{"formula": "Ca1 Mo1 N4 Sr2", "sg": "Pmn2₁", "xc": "r2SCAN", "b-axis hole mass mh,b [m_0]": 1.3, "hole mass parallel to the c-axis [m_0]": 2.1, "hole effective mass along the a axis [m_0]": 3.5}
{"formula": "Cl4 Cu7 Na2 O14 Se4", "sg": "P1̄", "xc": "r2SCAN", "m* of holes at 6° from the a-axis [m_0]": 6.5, "effective mass of holes in a direction inclined at 14° to [111] [m_0]": 9.1, "[011̄] hole mass [m_0]": 27}
{"formula": "Cu1 La2 Rb1 Se4", "sg": "Cmcm", "xc": "r2SCAN+rVV10", "hole effective mass along the a axis [m_0]": 0.78, "hole mass parallel to the c-axis [m_0]": 2.9, "b-axis hole mass mh,b [m_0]": 10}
{"formula": "F6 Ga1 In1 Sn1", "sg": "P3m1", "xc": "r2SCAN+rVV10", "mh* (ab plane) [m_0]": 3.7, "hole mass parallel to the c-axis [m_0]": 5.5}
{"formula": "Dy1 K3 O7 Si2", "sg": "P6₃/mcm", "xc": "r2SCAN", "mh* (ab plane) [m_0]": 1.6, "hole mass parallel to the c-axis [m_0]": 10}
{"formula": "O24 P6 Sn1 Ta3", "sg": "R3", "xc": "r2SCAN", "mh* (ab plane) [m_0]": 12, "hole mass parallel to the c-axis [m_0]": 6.2}
{"formula": "LuPS4", "sg": "P-1", "xc": "r2SCAN+rVV10", "hole effective mass at 13° from the normal to the ac plane [m_0]": 1.3, "mh* (9° from c*) [m_0]": 1.6, "m* of holes at 11° from the a-axis [m_0]": 2.5}
{"formula": "Ge1 Hf1 O6 Sr2", "sg": "P4/mmm", "xc": "r2SCAN", "mh* (ab plane) [m_0]": 2.1, "hole mass parallel to the c-axis [m_0]": 1.9}
{"formula": "As2 Ba1 Ge1", "sg": "I4̄2d", "xc": "r2SCAN+rVV10", "mh* (ab plane) [m_0]": 0.50, "hole mass parallel to the c-axis [m_0]": 0.17}
{"formula": "Ca1 La2 Mo1 O6", "sg": "P2₁/c", "xc": "r2SCAN+U", "m* of holes at 20° from the a-axis [m_0]": 3.9, "mh* (20° from c*) [m_0]": 16, "b-axis hole mass mh,b [m_0]": 26}
{"formula": "Fe1 Np1 O4", "sg": "P2₁/c", "xc": "r2SCAN+U", "[101] hole mass [m_0]": 1.9, "effective mass of holes in a direction inclined at 5° to [101̄] [m_0]": 49}
{"formula": "Bi6SnSe10", "sg": "R-3m", "xc": "r2SCAN+rVV10", "mh* (ab plane) [m_0]": 1.0, "hole mass parallel to the c-axis [m_0]": 2.4}
{"formula": "C₃H₇Br₂NO₂Pb", "sg": "P2₁/c", "xc": "r2SCAN+rVV10", "m* of holes at 4° from the a-axis [m_0]": 0.22, "mh* (4° from c*) [m_0]": 1.6, "b-axis hole mass mh,b [m_0]": 8.1}
{"formula": "K3 Pu1 Sb2 Te6", "sg": "C2/m", "xc": "r2SCAN+rVV10", "b-axis hole mass mh,b [m_0]": 8.4, "hole effective mass along the a axis [m_0]": 25}
{"formula": "Ag1 O7 Si2 Zr1", "sg": "C2", "xc": "r2SCAN", "b-axis hole mass mh,b [m_0]": 4.0, "[101] hole mass [m_0]": 4.3, "effective mass of holes in a direction inclined at 19° to [101̄] [m_0]": 15}
{"formula": "Ba3TaN3Cl2", "sg": "P63cm", "xc": "r2SCAN", "mh* (ab plane) [m_0]": 3.2, "hole mass parallel to the c-axis [m_0]": 3.6}